{"formula": "ZnSe (F-43m) with N on 6.25% of the Se sites (1.4×10²¹ cm⁻³)", "case": "periodic array of neutral dopants, at the undoped r2SCAN lattice", "xc": "r2SCAN", "remark": "the same calculation in HSE06 missed its lab check", "SOC-induced change in optical effective mass (undoped host, rigid bands, same hole concentration) [%]": 26}
{"formula": "Se-site-doped 2H-WSe2 (P63/mmc) with an atomic ratio Br/(Se + Br) of 1.56% (5.0×10²⁰ cm⁻³)", "case": "bulk layered crystal, periodic array of neutral dopants, at the undoped r2SCAN+rVV10 lattice", "xc": "r2SCAN on r2SCAN+rVV10 geometries", "remark": "the same calculation in HSE06 missed its lab check", "spin-orbit correction to the optical effective mass m*_opt in a rigid-band model of the pristine host at equal electron density [%]": 2}